First-principles data

At the SOGGA level, Ba₂HfNbSe₆ [P4/mmm, no. 123] (remark: doubtful: it includes the strain energy of another functional's geometry) shows an E_form of -1.35 eV per atom.
According to r2SCAN, Pb₂MgSn₂Se₅ [R-3m, no. 166] (keeping the Pb₂MgSn₂S₅ lattice) has an average nearest-neighbor distance ⟨d_NN⟩ of 2.855 Å and a ⟨d_NN⟩ (Se site, 6-fold coordination) of 2.891 Å.
According to SOGGA, CdSbO₂Cl [C2/m, no. 12] (remark: doubtful) has a directionally averaged hole effective mass (harmonic mean) of 1.488 m0.
According to rev-vdW-DF2, SnS₂O₈ [C2/m, no. 12] has a volume of 13.4 Å^3/atom.
At the rMS-RPBEl level, ScMnNi₄ [F-43m, no. 216] shows an electronic density of states near the Fermi level (within about 0.2 eV) of 0.763 states/eV per atom, a spin polarisation near the Fermi level of -53.37 % and a largest local magnetic moment (spin contribution) of 3.984 μB.
At the SCAN+rVV10 level, MnGeO₂ [Cmc2₁, no. 36] ((010) plane strained biaxially by +1%) shows a largest local magnetic moment (spin contribution) of 4.385 μB.
According to r2SCAN, Fe₃B [I-42m, no. 121] ((001) plane strained biaxially by +3%) has a magnetization M of 1.74 Bohr magnetons per atom.
According to HSE06, NbMnGa [I4mm, no. 107] has a calculated E_gap of 0.00 eV.
At the r2SCAN level, Hf₃C₂Sb [P6₃/mmc, no. 194] shows a volume of 15.6 Å^3/atom.
At the rev-vdW-DF2 level, ordered Bi₂Se₂Te₀.₅S₀.₅ [C2/m, no. 12] (remark: doubtful: the gap is so narrow that the bands may be inverted) shows a directionally averaged hole effective mass (harmonic mean) of 0.163 m0.
According to PET-OMAD-S (machine-learned potential), WMo2Si2C5 [R3m] has a bulk modulus B_0 of 225 GPa.
According to TASK, Co₆PtGe₄ [P3m1, no. 156] (+3% biaxial strain in (0001), no Poisson relaxation) has an electronic density of states near the Fermi level (within about 0.4 eV) of 0.850 states/eV per atom, a spin polarisation near the Fermi level of -60.56 % and a largest local magnetic moment (spin contribution) of 2.057 μB.
At the SCAN level, ScLiO2 [P63/mmc] shows a volume of 12.5 Å^3/atom.
At the HISS level, RuAu4Cu3 [Pmmm] shows a calculated E_gap of 0.00 eV.
According to HSE06, ZrNiAgSi₂ [I-4m2, no. 119] has an E_form of -0.47 eV per atom.
According to r2SCAN, TiPt₃Au₂ [Cmmm, no. 65] has a ρ of 17.92 g/cm^3, an average nearest-neighbor distance ⟨d_NN⟩ of 2.760 Å, a unit-cell parameter a of 4.017 Å, a lattice parameter b of 12.14 Å, a lattice constant c of 3.903 Å and a ⟨d_NN⟩ (Pt site, 12-fold coordination) of 2.822 Å.